DFT results

* gaseous (tert-butylimido)tris(dimethylamido)tantalum (Ta(NtBu)(NMe2)3), Ta atom (bonded to 4 N), isolated molecule: r2SCAN+rVV10 shortest Ta–N bond 1.78 Å, d_max(Ta–N) 2.00 Å
* clean c-TaN(100) with a distorted structure, surface Ta atom (bonded to 5 N, and to Br of the adsorbate; 0.5 Å below the adsorbate-free surface's top heavy atom) beside reacted HBr (split into Br (on Ta) and H (on Ta)), coverage 0.65 per nm²: r2SCAN+rVV10 (remark: the thin slab distorts; the surface is metastable, as it has a lower form; other products may be lower) shortest Ta–N bond 2.16 Å, d_max(Ta–N) 2.34 Å, tantalum–bromine bond distance to the adsorbate 2.56 Å